Computed values

intermetallic AuCu2Sn4, slab model of the (0001) surface, about 9 Å thick (on the ordered crystal's own axes); r2SCAN; work function: 4.45 eV
strontium tantalum titanium oxide (Sr4TaTi3O12) in Im-3m, No. 229, neutral B_i, 40-atom cell; LDA; electronic DOS in a window of about ±0.4 eV centered on the Fermi energy: 0.227 states/eV per atom
Al4B2N2AsP3 in P1; PBEsol; highest zone-center phonon frequency of the computed cell: 873.5 cm⁻¹; mixing enthalpy with respect to Cm Al2BNP2 and Cm Al2BNAs2: -1.114 meV per atom
ScPtPd2 in P4/mmm, neutral Pd-on-Sc antisite, 32-atom cell, from the pure elements; PBEsol; energy of formation: 3.91 eV
intermetallic TiNb2Ru4Al in R-3m, No. 166, Pb_Al, 1 in 4; HSE06; electronic DOS in a window of about ±0.4 eV centered on the Fermi energy: 0.301 states/eV per atom
cadmium tin oxide (Cd6SnO8) in Fm-3m, No. 225, neutral H_i, 30-atom cell; r2SCAN; largest displacement magnitude among host-lattice atoms: 0.541 Å
BaPdIn in C2/m, (001) surface, 5.7 Å film; HSE06; computed bandgap: 0.00 eV
ruthenium osmium phosphide (Ru2OsP12) in P1, No. 1; r²SCAN+rVV10 (remark: doubtful: it includes the strain energy of another functional's geometry); mixing enthalpy with respect to P-1 OsP4 and P-1 RuP4: 0.621 meV per atom
magnesium indium chromium sulfide (Mg2InCr3S8) in R-3m, No. 166; r²SCAN+rVV10 (remark: not the ground state); largest local spin magnetic moment μ_spin: 2.908 μB
SiSn in I-4, No. 82, As_Si (next to 4 Si), 1 in 15; r2SCAN; length of lattice vector a: 9.503 Å; lattice constant c: 6.006 Å; average distance from the dopant site to its 4 nearest neighbors: 2.472 Å; relative change in volume per atom: 0.907 %
intermetallic Ti2WCu in P4/mmm, No. 123; EAM (force field) (remark: doubtful: it relaxed to a cell whose proportions differ from the given one's by over 8%); shear modulus (VRH average): 65.68 GPa; Hill-averaged Young's modulus: 173.2 GPa; single-crystal elastic constant C11: 220.4 GPa; single-crystal elastic constant C12: 128.0 GPa; single-crystal elastic constant C13: 134.2 GPa; single-crystal elastic constant C33: 199.3 GPa
intermetallic Sr2AuZn5 in P21/m, No. 11, Pd_Au, 1 in 4; r2SCAN; electronic DOS in a window of about ±0.4 eV centered on the Fermi energy: 0.477 states/eV per atom